Simulation summary

We ran r²SCAN on Ga at the Al Σ3 (112)[1-10] symmetric tilt GB (fcc) (solute on the Al site 1.1 Å away from the interface plane, boundary area of 0.78 nm² per solute atom) (remark: this method missed its lab check) and found that its segregation energy ΔE_seg from a bulk Al substitutional site (negative if bound) is -0.07 eV.